DFT-PBE run on Pt₃Ni₅Si₈ in #6, point defect V_Ni[0] (site 4 of 5), 32-atom cell finished: density of states N(E) averaged over approximately E_F ± 0.4 eV = 0.304 states/eV per atom
GFN1-xTB (tight binding) run on NbSe2, neutral Se-on-Nb antisite in a sheet, 36-atom cell finished: density of states N(E) averaged over approximately E_F ± 0.4 eV = 0.956 states/eV per atom